First-principles data

Task: estimate the r²SCAN with HSE06 band edges result for the point defect V_{As} in wurtzite AlAs (remark: further charges may be stable).
Answer: emission bandwidth at 300 K for hole capture by a center of charge 0 0.40 eV

Q: What does r²SCAN give for the Ba₃Ga₃N₅ (0 0 1) surface in C2/c, No. 15 (half a plane of Ba termination above N)?
A: The surface energy is 0.85 J/m^2.